Simulation summary

Crystal & Space group & System & Method & Remark & Result \\
\hline
Fe3Al2Si & P-3m1 & +2% (0001) biaxial strain & TASK & doubtful: the run may have ended in a false, metastable or unconverged electronic or spin state & density of states within about 0.2 eV of the Fermi level 1.088 states/eV per atom; spin polarisation near the Fermi level -66.79 %; largest spin moment on one atom 2.036 μB \\
C5H8NO3PS & P2_1/c & under an applied pressure of 1.5 GPa & HSE06+D3(BJ) & without LO-TO splitting & highest zone-center phonon 3256 cm-1 \\
CdNbPt2 & P4/mmm & - & r2SCAN meta-GGA & - & calculated band gap 0.00 eV \\
CoPdCu4Zn6 & I4/mmm & - & DFT (PBEsol) & - & formation energy -0.14 eV/atom \\
Sr6AgIn & I4/mmm & uniaxial strain ε = -0.75% along [110] & DFT (PBEsol) & - & volume 40.9 Å³/atom \\
Ge2SnSiO8 & Pmmm & +1% uniaxial strain along [001] & DFT (PBEsol) & - & electron effective mass 0.24 m_e \\
Pd2FeCo & Imm2 & - & HSE06 hybrid DFT & - & density of states within about 0.2 eV of the Fermi level 0.449 states/eV per atom; spin polarisation near the Fermi level -51.94 %; largest spin moment on one atom 3.486 μB \\
MoPt2Co & Cmcm & fixed MoRh2Co cell & DFT (PBEsol) & - & mean distance to the nearest neighbour 2.571 Å; mean distance from the Pt site to its 12 nearest neighbours 2.645 Å \\
LaPdAuSn2 & P4/nmm & - & vdW-DF-C09 & - & formation energy -0.72 eV/atom \\
Ti4Co2AuIn4 & P2/m & - & r2SCAN meta-GGA & - & mean distance from the Au site to its 10 nearest neighbours 2.946 Å \\
Mo2CAs & Pmm2 & - & DFT (PBEsol) & - & density of states within about 0.4 eV of the Fermi level 0.477 states/eV per atom \\
Cs2ScBr5 & P4/mmm & fixed Cs2ScCl5 cell & PET-OMAD-S (machine-learned potential) & - & shear modulus (Hill average) 10.88 GPa; Young's modulus (Hill average) 28.16 GPa; elastic constant C11 36.81 GPa; elastic constant C12 7.28 GPa; elastic constant C13 12.93 GPa; elastic constant C33 82.46 GPa \\
RbNaZnTe2 & C2/c & - & AM05 & - & volume 34.9 Å³/atom \\
Sc4ZrAg & P4/mmm & - & DFT (PBEsol) & - & lowest optical phonon at the zone centre (negative if imaginary) 63.05 cm⁻¹ \\
Ti2MoIr2CoAl2 & P-4m2 & - & r2SCAN meta-GGA & doubtful & elastic constant C13 162.5 GPa; elastic constant C33 285.0 GPa; elastic constant C44 118.8 GPa; largest spin moment on one atom 1.314 μB; Poisson's ratio (Hill average) 0.299; longitudinal speed of sound in a polycrystal 5.729 km/s \\
Hf2FeIr2CoGa2 & P-4m2 & - & HSE06 hybrid DFT & - & elastic constant C13 150.5 GPa; elastic constant C33 303.3 GPa; elastic constant C44 120.1 GPa; largest spin moment on one atom 1.632 μB; Poisson's ratio (Hill average) 0.287; longitudinal speed of sound in a polycrystal 4.899 km/s \\
MgHf2Pt4Zn & R-3m & - & DFT (PBEsol) & - & density of states within about 0.2 eV of the Fermi level 0.489 states/eV per atom \\
α-Ti & P63/mmc & - & r2SCAN meta-GGA & without LO-TO splitting & highest zone-center phonon 173 cm-1 \\
MoCr5AlGa & Pmm2 & - & PET-MAD-S 1.6 (machine-learned potential) & - & volume 12.4 Å³/atom \\
U2RhCd8 & P4/mmm & - & HSE06 hybrid DFT & doubtful: it includes the strain energy of another functional's geometry & formation energy 0.14 eV/atom \\
CdMg7S6Se2 & P3m1 & +2% (0001) biaxial strain & SevenNet-0 (machine-learned potential) & - & energy relative to the unstrained cell 5.607 meV/atom; mean in-plane stress, positive in tension 1.794 GPa \\
Mn2Ge & P6_3/mmc & - & DFT (PBEsol) & - & volume 12.1 Å³/atom \\
Na4AlGa3O8 & P1 & - & MACE-MPA-0 (machine-learned potential) & - & lowest optical phonon at the zone centre (negative if imaginary) 106.5 cm⁻¹ \\
AgInSn & F-43m & - & vdW-DF3-opt1 & - & volume 25.2 Å³/atom \\